Simulation summary

bare wurtzite ZnO(10-10), surface Zn atom (bonded to 3 O, and to O of the adsorbate; 0.1 Å above the adsorbate-free surface's top heavy atom) beside reacted acetic acid (split into C2H3O2 (on Zn) and H (on O)), coverage 0.75 per nm² by r2SCAN ΔSCF on r2SCAN+rVV10 geometries (remark: its calibration, in a metal, may not carry over; other products may be lower) -> Zn 2p3/2 core ionization energy (relative to the vacuum level of the surface with no adsorbate, calibrated using one experimental peak) 1026.08 eV